crystal  space group  system  method  remark  result  measured
hexagonal WTaS₂Se₂  P6̄m2, #187  S_{Se}×, simulation box of 24 atoms  PBE+D3(BJ)  -  mean outward relaxation of the nearest neighbours around the defect -0.021 Å; maximum host-atom displacement Δr_max 0.021 Å  -
tetragonal SnO₂  I4̄2d, #122  -  GGA-PBE  -  lattice parameter along the a axis 5.835 Å; lattice parameter c 8.135 Å; density ρ 3.614 g/cc; nearest-neighbor distance averaged over all atoms 1.970 Å; shortest interatomic distance 1.970 Å  SnO2 (P42/mnm): density 7 g/cm³ (288 to 298 K)
KBiS2  -  (11-20) film, about 10 Å thick  HSE06@PBE  -  calculated energy band gap 1.84 eV  -
hexagonal MoZrP  P6̄2m, #189  -  GGA-PBEsol  -  lattice parameter along the a axis 6.889 Å; lattice parameter c 3.417 Å; density ρ 7.737 g/cc; nearest-neighbor distance averaged over all atoms 2.566 Å; shortest interatomic distance 2.434 Å  -
triclinic MgH₂WO₅  P1̄, #2  -  MACE-MPA-0 (machine-learned potential)  -  elastic Debye temperature θD 366.6 K  -
thortveitite-type In₂Si₂O₇  -  N_{O} (site 2 of 3), x_N = 4.76%  LDA  -  lattice parameter along the a axis 6.575 Å; b lattice parameter 8.561 Å; lattice parameter c 4.707 Å; ⟨d⟩ from the doped site to its 2 NNs 1.663 Å; ΔV/V (per-atom volumes) 0.649 %  -
trigonal Ta₂ZrC₃  P3̄m1, #164  -  GGA-PBE  -  electronic density of states near the Fermi level (within about 0.4 eV) 0.291 states/eV per atom  -
trigonal ordered Si₀.₅Ge₀.₅ (112̄0)  P3m1, #156  H-terminated 6.0 Å slab  LDA  -  electron affinity (EA) 3.44 eV  -
monoclinic GeSi₂O₆  C2, #5  N_{O} (site 2 of 3), x_N = 16.7%  mBJ  -  cell spin magnetic moment 1 Bohr magnetons; maximum atom-resolved spin moment 0.609 Bohr magnetons  -
WMoSe3S  -  sheet  LDA  doubtful  VBM depth below vacuum 5.31 eV  -
orthorhombic Si₃GeSn₂ (100)  Imm2, #44  H-terminated 6.2 Å slab  GGA-PBE  -  distance between the slab's top and bottom atomic planes, not counting H 4.266 Å; shortest distance between non-H atoms 2.352 Å  -
Fe  -  (110)-oriented film, with a thickness of about 14 Å  GGA-PBEsol  -  electronic density of states near the Fermi level (within about 0.2 eV) 1.047 states/eV per atom; spin polarization near EF 25.51 %; maximum atom-resolved spin moment 2.438 Bohr magnetons  -